DFT (PBEsol) run on ZrSnO4 (space group C2) finished: E_form = -2.26 eV atom⁻¹